Calculated properties

Formula	Symmetry	Case	Functional	DOS near E$_{F}$ (about ±0.2 eV) [states/eV per atom]
Li$_{4}$Ag$_{2}$PbBi(11-20) slab	#160	4.7 Å film	r2SCAN+SOC	0.242